Computed values

Co2TaAs in No. 141
functional: DFT (PBE)
net magnetic moment μ: 0.00 μB per atom

CsKMnF6 in F-43m, on the lattice of CsRbMnF6
functional: DFT (r2SCAN)
net magnetic moment μ: 0.33 μB per atom

Mn2PtNi5 in Cmmm, +2% uniaxial strain along [100]
functional: PW91
net magnetic moment μ: 1.20 μB per atom

CrPtNa2F7 in No. 9
functional: DFT (r2SCAN)
net magnetic moment μ: 0.18 μB per atom

MnRu3O8 in No. 12, -1.5% biaxial strain parallel to (001)
functional: DFT (PBE)
net magnetic moment μ: 0.13 μB per atom

Mn2MgS4 in No. 227
functional: r2SCAN+rVV10
net magnetic moment μ: 0.74 μB per atom

calcite-type ferric borate
functional: DFT (PBE)
remark: not the ground state
net magnetic moment μ: 1.00 μB per atom

Fe2Ni in P-3m1, +1.5% biaxial strain in the (10-10) plane
functional: DFT (PBE)
net magnetic moment μ: 1.89 μB per atom

Ni13Y3B2 in No. 191, +1.5% biaxial strain parallel to (0001)
functional: TPSS
net magnetic moment μ: 0.08 μB per atom
experiment: unstrained Ni13Y3B2 (phase not stated): saturation moment per atom = 0.0139 μB (5 K, in 5 T, weak ferromagnetism)

Al3TiN4 in No. 215
functional: WC
net magnetic moment μ: 0.01 μB per atom

Al4Ni2PtCo in No. 139
functional: DFT (PBEsol)
net magnetic moment μ: 0.11 μB per atom

Fe3Pd3CoMn in No. 25
functional: DFT (PBE)
net magnetic moment μ: 1.88 μB per atom

PdPtFe2 in No. 65
functional: DFT-LDA
net magnetic moment μ: 1.61 μB per atom

RuNbLaKO6 in No. 216, -1.5% uniaxial strain parallel to [111]
functional: DFT (PBEsol)
remark: doubtful
net magnetic moment μ: 0.06 μB per atom

VWS4 in No. 187, +3% biaxial (10-10) strain at constant perpendicular cell length
functional: PBE+D3(BJ)
net magnetic moment μ: 0.13 μB per atom

Sr2MoMnO6 in P4/mmm
functional: DFT-LDA
net magnetic moment μ: 0.26 μB per atom